Q: What does LAK on r2SCAN geometries give for a Ga atom (neighbours O at 1.87, 1.87 and 1.87 Å; nearest metal Ga at 2.90 Å; 1.61 Å from the defect) with the most spin in its sphere at an O vacancy (charge +1; the missing O was bonded to 2 Ga and 1 Zn; nearest metals Ga at 1.6 Å, Ga at 2.0 Å, Zn at 2.3 Å, Zn at 3.5 Å and Ga at 3.6 Å) in amorphous indium gallium zinc oxide with an atomic ratio of In:Ga:Zn = 1:1:2 (remark: a learned potential made the glass; this form is never the stable one in HSE06)?
A: The net s spin on the atom (in its PAW sphere) is 0.095 electrons, the net p spin on the atom (in its PAW sphere) is 0.106 electrons and the net d spin on the atom (in its PAW sphere) is 0.003 electrons.

Task: estimate the HSE06 on r2SCAN geometries result for an In atom (neighbours O at 2.08, 2.16, 2.17 and 2.20 Å; nearest metal In at 2.93 Å; 2.22 Å from the defect) with the most spin in its sphere at an O vacancy (charge +1; the missing O was bonded to 1 In and 2 Zn; nearest metals Zn at 2.0 Å, In at 2.2 Å, Zn at 2.9 Å, Ga at 3.1 Å and Ga at 3.3 Å) in amorphous InGaZnO4 of low density (5.24 g/cm³) (remark: a learned potential made the glass; it may ionize in a larger cell; this form is never the stable one in HSE06).
Answer: net s spin on the atom (in its PAW sphere) 0.141 electrons, net p spin on the atom (in its PAW sphere) 0.042 electrons and net d spin on the atom (in its PAW sphere) 0.007 electrons

Q: What does HSE06 on r2SCAN geometries give for a Zn atom (neighbours O at 1.95, 1.97, 2.06 and 2.10 Å; nearest metal In at 2.94 Å; 4.24 Å from the defect) at interstitial H (charge 0; as H on metal; nearest metals Zn at 1.8 Å, In at 2.3 Å, In at 2.8 Å, Zn at 3.0 Å and Ga at 3.1 Å) in amorphous indium gallium zinc oxide with an atomic ratio of In:Ga:Zn = 3:1:2 (remark: a learned potential made the glass; the structure isn't a minimum in HSE06; this form is never the stable one in HSE06)?
A: The net s spin on the atom (in its PAW sphere) is 0.002 electrons, the net p spin on the atom (in its PAW sphere) is 0.002 electrons and the net d spin on the atom (in its PAW sphere) is 0.002 electrons.

Q: What does DFT-r2SCAN give for an O atom (neighbours Ga at 1.88 Å (which has 4 O), Zn at 2.00 Å (3 O), Zn at 2.05 Å (4 O), Zn at 2.38 Å (5 O); 2.46 Å from the defect) at an O vacancy (charge +1; the missing O was bonded to 1 Ga and 3 Zn; nearest metals Zn at 1.7 Å, Zn at 1.9 Å, Zn at 2.2 Å, Zn at 2.9 Å and Ga at 2.9 Å) in amorphous indium gallium zinc oxide with an atomic ratio of In:Ga:Zn = 1:3:6 (remark: a learned potential made the glass; this form is never the stable one in HSE06)?
A: The net s spin on the atom (in its PAW sphere) is 0.004 electrons and the net p spin on the atom (in its PAW sphere) is 0.029 electrons.

Task: estimate the HSE06 on r2SCAN geometries result for an O atom (neighbours Ga at 1.87 Å (which has 3 O), Zn at 1.92 Å (4 O), Zn at 2.06 Å (4 O), Zn at 2.19 Å (4 O); 2.81 Å from the defect) at an O vacancy (charge +1; the missing O was bonded to 2 Ga and 1 Zn; nearest metals Ga at 1.6 Å, Zn at 2.0 Å, Ga at 2.9 Å, Zn at 3.0 Å and Ga at 3.4 Å) in amorphous Ga-Zn oxide (Ga:Zn = 1:5) (remark: a learned potential made the glass; this form is never the stable one in HSE06).
Answer: net s spin on the atom (in its PAW sphere) 0.007 electrons and net p spin on the atom (in its PAW sphere) 0.064 electrons

Q: What does LAK on r2SCAN geometries give for a Ga atom (neighbours O at 1.80, 1.82, 1.91 and 2.06 Å; H at 1.94 Å; nearest metal Ga at 2.85 Å; 1.85 Å from the defect) at an O vacancy holding two H (charge +1; as H2; the missing O was bonded to 4 Ga; nearest metals Ga at 1.9 Å, Ga at 2.2 Å, Ga at 2.3 Å, Ga at 2.3 Å and Ga at 3.3 Å) in amorphous In-Ga oxide (In:Ga = 1:2) (remark: a learned potential made the glass; this form is never the stable one in HSE06)?
A: The net s spin on the atom (in its PAW sphere) is 0.008 electrons, the net p spin on the atom (in its PAW sphere) is 0.021 electrons and the net d spin on the atom (in its PAW sphere) is 0.009 electrons.

Task: estimate the DFT-r2SCAN result for a Ga atom (neighbours O at 1.87, 1.92 and 1.94 Å; nearest metal Ga at 2.88 Å; 1.91 Å from the defect) with the most spin in its sphere at an O vacancy (charge +1; the missing O was bonded to 2 Ga; nearest metals Ga at 1.7 Å, Ga at 1.9 Å, Ga at 3.0 Å, Ga at 3.5 Å and Ga at 3.6 Å) in amorphous Ga2O3 (remark: a learned potential made the glass; this form is never the stable one in HSE06).
Answer: net s spin on the atom (in its PAW sphere) 0.152 electrons, net p spin on the atom (in its PAW sphere) 0.120 electrons and net d spin on the atom (in its PAW sphere) 0.001 electrons

Q: What does LAK on r2SCAN geometries give for an In atom (neighbours O at 2.07, 2.13, 2.14 and 2.26 Å; nearest metal Ga at 2.93 Å; 1.91 Å from the defect) at an O vacancy (charge +1; the missing O was bonded to 2 In and 1 Ga; nearest metals Ga at 1.7 Å, In at 1.9 Å, In at 2.7 Å, Ga at 3.1 Å and Ga at 3.3 Å) in a-InGaO (In:Ga = 1:1) (remark: a learned potential made the glass; this form is never the stable one in HSE06)?
A: The net s spin on the atom (in its PAW sphere) is 0.054 electrons, the net p spin on the atom (in its PAW sphere) is 0.057 electrons and the net d spin on the atom (in its PAW sphere) is 0.011 electrons.

Q: What does HSE06 on r2SCAN geometries give for a Zn atom (neighbours O at 1.97, 1.98 and 1.98 Å; nearest metal Zn at 2.79 Å; 1.88 Å from the defect) at an O vacancy (charge +1; the missing O was bonded to 4 Zn; nearest metals Zn at 1.9 Å, Zn at 1.9 Å, Zn at 2.0 Å, Zn at 2.1 Å and Zn at 3.5 Å) in amorphous In-Zn oxide (In:Zn = 1:5) (remark: a learned potential made the glass; it may ionize in a larger cell; this form is never the stable one in HSE06)?
A: The net s spin on the atom (in its PAW sphere) is 0.043 electrons, the net p spin on the atom (in its PAW sphere) is 0.037 electrons and the net d spin on the atom (in its PAW sphere) is 0.005 electrons.

Q: What does LAK on r2SCAN geometries give for a Ga atom (neighbours O at 1.83, 1.84 and 1.96 Å; nearest metal Zn at 3.01 Å; 1.69 Å from the defect) with the most spin in its sphere at an O vacancy (charge +1; the missing O was bonded to 1 Ga and 2 Zn; nearest metals Ga at 1.7 Å, Zn at 2.0 Å, Zn at 2.1 Å, Zn at 2.9 Å and Zn at 3.8 Å) in a-GaZnO (Ga:Zn = 1:1) (remark: a learned potential made the glass; this form is never the stable one in HSE06)?
A: The net s spin on the atom (in its PAW sphere) is 0.118 electrons, the net p spin on the atom (in its PAW sphere) is 0.112 electrons and the net d spin on the atom (in its PAW sphere) is 0.003 electrons.

Task: estimate the LAK on r2SCAN geometries result for a Ga atom (neighbours O at 1.81, 1.81 and 1.89 Å; nearest metal Zn at 3.01 Å; 1.77 Å from the defect) with the most spin in its sphere at an O vacancy (charge +1; the missing O was bonded to 1 In, 1 Ga and 1 Zn; nearest metals Ga at 1.8 Å, Zn at 1.9 Å, In at 2.4 Å, Zn at 3.3 Å and Zn at 3.4 Å) in amorphous indium gallium zinc oxide with an atomic ratio of In:Ga:Zn = 2:1:2 (remark: a learned potential made the glass; this form is never the stable one in HSE06).
Answer: net s spin on the atom (in its PAW sphere) 0.038 electrons, net p spin on the atom (in its PAW sphere) 0.065 electrons and net d spin on the atom (in its PAW sphere) 0.014 electrons

Q: What does DFT-r2SCAN give for an O atom (neighbours Zn at 2.02 Å (which has 4 O), Zn at 2.02 Å (4 O), Zn at 2.06 Å (4 O), In at 2.14 Å (4 O); 2.36 Å from the defect) at an O vacancy (charge +1; the missing O was bonded to 2 In and 2 Zn; nearest metals Zn at 1.9 Å, In at 2.0 Å, In at 2.1 Å, Zn at 2.3 Å and Zn at 3.1 Å) in amorphous In-Zn oxide (In:Zn = 1:1) (remark: a learned potential made the glass; it may ionize in a larger cell; this form is never the stable one in HSE06)?
A: The net s spin on the atom (in its PAW sphere) is 0.006 electrons and the net p spin on the atom (in its PAW sphere) is 0.042 electrons.